| Crystal | Space group | Case | Theory | Remark | Result |
|---|---|---|---|---|---|
| initially bare rutile GeO2(110), after replacing 2.8 O per nm² by 2 F each | - | removal of one surface atom as GeF4(g), 1.07 nm² cell | r2SCAN+rVV10 | not checked against measurements; an upper bound; sensitive to the slab's thickness | removal energy at the easiest site found, with any ligands taken from the surface 4.47 eV |
| baddeleyite (ZrO2) | - | pair made of F in an interstitial position and a Ti substitutional on Zr, charge-state-specific ground-state geometry | DD-r2SCAN | the supercell may bias an open shell's anisotropy; not checked against measurements | sensitivity of the defect formation energy to biaxial tensile strain in the (001) plane, charge state -2, electron chemical potential at the VBM 18 meV/%; first derivative of the defect formation energy with respect to tensile strain, [100] uniaxial stress, q = -2, Fermi level pinned at the top of the valence band -32 meV/% |
| amorphous Al2O3 with 7.2 OH/nm² | - | band of the symmetric Si-C stretch of CH3 bonded to Si (mixed with the Al-O stretch of O bonded to Al and Si; one mode per cell) at the reacting site after the step O-H* + SiMe3(NMe2) → O-SiMe3* + HNMe2, simulation cell of 1.1 nm² | PBEsol | not checked against measurements; one small patch, and a learned potential made the glass; the product may have lower forms | infrared intensity I⊥ (per cell, field perpendicular to the surface plane) 4.2 km/mol |
| amorphous In-Ga-Zn oxide (In:Ga:Zn = 2:1:1) | - | Ga atom (neighbours O at 1.80, 1.83, 1.86 and 1.87 Å; nearest metal Zn at 3.13 Å; 2.27 Å from the defect) at interstitial H (charge +1; as a hydroxyl; nearest metals Ga at 2.3 Å, In at 2.6 Å, In at 2.8 Å, Ga at 3.1 Å and In at 3.2 Å) | HSE06 on r2SCAN geometries | such values missed their lab check; a learned potential made the glass; includes a lasting rearrangement of the glass | C_Q (e²qQ/h) of ⁷¹Ga 15.6 MHz; asymmetry parameter of the nuclear quadrupole interaction 0.05 |
| amorphous InGaZnO4 | - | Zn atom (neighbours O at 1.96, 1.99, 2.12 and 2.43 Å; H at 1.62 Å; nearest metal Ga at 2.78 Å; 1.62 Å from the defect) at an O vacancy with one H 2.1 Å away (charge -1; as H on metal; the missing O was bonded to 1 Ga and 2 Zn; the metals nearest to the vacant site are Zn at 1.4 Å, Ga at 1.6 Å, Zn at 2.8 Å, Zn at 3.4 Å and Zn at 3.6 Å) | HSE06 on r2SCAN geometries | such values missed their lab check; a learned potential made the glass; metals trap two of the electrons, and in HSE06 such forms are almost never as stable as charge +1 | ⁶⁷Zn quadrupolar coupling constant C_Q 20.2 MHz; asymmetry parameter of the nuclear quadrupole interaction 0.75 |
| reaction H2* → 2 H* on Al-terminated Al3Ta(110) precovered with 8.6 CH3 per nm² | - | A = 1.4 nm² | rev-vdW-DF2 | the layer has a lower arrangement that the search missed; the saddle is mainly another motion than the bond's breaking | stretched H–H distance of the dissociating bond in the transition state 0.77 Å; absolute value of the transition-state imaginary frequency, frozen slab 382 cm⁻¹; ΔE_ZPE‡ for the forward reaction 0.04 eV |
| otherwise clean Si0.5Ge0.5(001)-2×1 with its in-plane lattice constant fixed to that of Si (strain −2.0%) | - | reaction Al(CH3)2* → AlCH3* + CH3* (decomposition of an adsorbed fragment; the group's CH3 moves to a surface Si atom that is three or more bonds from its site, and its Al atom bonds to a surface Si atom that is two bonds from its site) at the two atoms of one dimer (Si-Al(CH3)2 and Si-CH3), surface supercell of 2.36 nm² | transition-state theory on r2SCAN+rVV10 | this method missed its lab check on barriers; a state with two lone dangling bonds may have a lower, spin-polarized form; one random arrangement of the alloy; the surface rearranged as it relaxed | log10[k(400 °C)/s⁻¹], starting from the first state of the path 9.1; log10[k(600 °C)/s⁻¹], starting from the first state of the path 9.8; log10[k(800 °C)/s⁻¹], starting from the first state of the path 10.3; log10[k(1000 °C)/s⁻¹], starting from the first state of the path 10.6 |
| interstitial H in amorphous In-W-Zn oxide (In:W:Zn = 3:1:2) | - | 155-atom sample no. 4 | DD-PBE0 | a learned potential made the glass; the activation energy is too high, to judge by measurements on In-Ga-Zn oxides | activation energy for long-range migration out of the deepest trap site, charge +1 1.57 eV |
| GaAs | - | Pt substitutional on Ga, charge 0, spin 3/2, about Td symmetry, nucleus: As with 4 Ga at 2.45 to 2.46 Å, 6.18 Å from the atom with the most spin, mean of 12 alike | HSE06 | the ground state is unsure; the isotropic part lacks core polarization; in a test radical the isotropic part was over 25% off the all-electron value | isotropic part of the ⁷⁵As hyperfine interaction 14.4 MHz; axial hyperfine interaction parameter b for ⁷⁵As (where A∥ = a + 2b) 3.73 MHz |
| InAlP2 (P-4m2) with Be on 3.12% of the Al sites (3.4×10²⁰ cm⁻³) | - | ordered alloy, periodic array of neutral dopants, at the undoped r2SCAN lattice, no spin-orbit coupling | r2SCAN | not checked against measurements | valence band maximum relative to the Fermi level in the undoped crystal with the same hole density and a uniform neutralising background 0.151 eV |
| hydroxylated α-cristobalite SiO2(101) (single silanols, 4.9 OH/nm²) | - | band of the O-H stretch of weakly hydrogen-bonded OH bonded to Si (the 3rd highest in wavenumber of 3 such; one mode per cell) at the reacting site after the step Hf-O-H* + ZrCl4 → Hf-O-ZrCl3* + HCl (earlier: HfCl4 binds at O-H and loses Cl as HCl, then H2O replaces the grafted group's Cl with OH, releasing HCl (three times)), simulation cell of 1.6 nm² | rev-vdW-DF2 | the product may have lower forms | mean internuclear distance r of the bonds taking part in the stretch 0.983 Å |
| PdSi | Pnma | free-standing [010] NW (diameter 0.99 nm), 18 atoms/cell, cell formula Pd9Si9, 300 K, I ∥ wire axis, site-projected within atomic spheres | r2SCAN | - | relative contribution of under-coordinated atoms to the ballistic conductance 82.0 % |